Formula & Space group & Case & Theory & Remark & Electronic density of states near the Fermi level (within about 0.2 eV) [states/eV per atom] \\
\hline
W3MoC4 & P-6m2 & - & HSE06 & - & 0.117 \\
Zr$_2$Rh$_2$Au & P4/mbm & (100) surface, 7.3 Å film & HSE06 & doubtful: the cells may differ in a second way, such as a distortion that only some of them made, so their differences needn't come from the stated change & 0.530 \\